Simulation summary

When a 2D sheet of Bi2Te2S (R3m, no. 160) (3-layer-thick film) is calculated with MACE-MPA-0+D3(BJ) (machine-learned potential), the cleavage energy is 0.42 J/m2.
We ran vdW-DF-cx on a 2D sheet of 1T-HfS2 (2-layer-thick film) and found that its cleavage energy is 0.36 J/m2.
When a 2D sheet of InGaSSe (R3m, no. 160) (2-layer-thick film) is calculated with PBE+D3(BJ), the cleavage energy is 0.30 J/m2.
We ran LDA on a 2D sheet of graphite (C) (P63/mmc, no. 194) (1L) and found that its cleavage energy is 0.17 J/m2.
When a 2D sheet of MoSeTe (P-3m1, no. 164) (1L) is calculated with PET-OMAD-S+D3(BJ) (machine-learned potential), the cleavage energy is 0.94 J/m2.
When a sheet of MoTe2 (P21/m) (1 layer) is calculated with PBE+D3(BJ), the cleavage energy is 0.58 J/m2.
When a 2D sheet of NbSe2 (P63/mmc, no. 194) (2-layer-thick film) is calculated with r2SCAN+rVV10, the cleavage energy is 0.39 J/m2.
When a 2D sheet of Ge3Si3P4As2 (Cm, no. 8) (2-layer-thick film) is calculated with PBE+D3(BJ), the cleavage energy is 0.45 J/m2.
When a 2D sheet of Sn4Se5S3 (Cm, no. 8) (1L) is calculated with MACE-MPA-0+D3(BJ) (machine-learned potential), the cleavage energy is 0.37 J/m2.
We ran rVV10 on a 2D sheet of TaMoSe4 (Cm, no. 8) (3-layer-thick film) and found that its cleavage energy is 0.52 J/m2.
When a sheet of Sc2Te3 (R-3m) (2 layers) is calculated with MACE-MPA-0+D3(BJ) (machine-learned potential), the cleavage energy is 0.40 J/m2.
We ran PBE+D3(BJ) on a 2D sheet of CuSnO2 (P4mm, no. 99) (3-layer-thick film) and found that its cleavage energy is 0.39 J/m2.